DFT results

MgAu₂GeS₄ (space group I-4) was studied in DFT (r2SCAN), where its electron effective mass equals 0.14 electron masses.

LaGaSe₂ (space group P2₁) (pressure: 2 GPa) was studied in DFT (PBEsol) (remark: without LO-TO splitting), where its highest zone-center phonon equals 228 cm⁻¹.

Within DFT (PBEsol), D022 niobium trialuminide is found to have a volume of 15.7 Å³ per atom.

Within HSE12s+SOC, L10 VPt (biaxial ε∥ = -1%, (001) plane) (remark: without LO-TO splitting) is found to have a highest zone-center phonon of 252 cm⁻¹.

Within DFT (r2SCAN), PtZn₃ (space group I4/mmm) is found to have a volume of 13.9 Å³ per atom.

Na₃Ca₃AsSb₂ (space group P-62m) was studied in DFT (r2SCAN), where its highest zone-centre vibration of the computed cell equals 230.4 cm⁻¹.

CuTaO₃ (space group C2/m) was studied in r2SCAN+D3(BJ)-ATM, where its lowest optical phonon at the zone centre (negative if imaginary) equals 44.49 cm⁻¹, its mean electronic relative permittivity equals 4.969 and its long-wavelength refractive index (mean over directions) equals 2.229.

BaLa₂Se₃ (space group P-3m1) (under +1.2% shear between [11-20] and [0001]) was studied in DFT (r2SCAN), where its lowest optical phonon at the zone centre (negative if imaginary) equals 71.38 cm⁻¹.

Within PET-MAD-S 1.6 (machine-learned potential), HfPt₂Zn (space group P4/mmm) is found to have an elastic constant C44 of 61.77 GPa, a Poisson's ratio (Hill average) of 0.358, a longitudinal speed of sound in a polycrystal of 3.962 km/s, a transverse speed of sound in a polycrystal of 1.862 km/s and an elastic Debye temperature of 247.5 K.

Within r2SCAN+rVV10, SrRhZn (space group P4/nmm) is found to have a volume of 21.8 Å³ per atom.

Ru₂CuAl₃ (space group Cmmm) was studied in RPA@r2SCAN, where its formation energy equals -0.61 eV per atom.

IrPdCuAl (space group F-43m) was studied in SOGGA11, where its formation energy equals -0.50 eV per atom.